r²SCAN gives Ca5Sn2P6 in Pbam (at 300 K) a κ-weighted median phonon group velocity for transport along the least conductive direction of 2.2 km/s and a median lifetime of heat-carrying phonons along the direction of lowest thermal conductivity of 9.3 ps.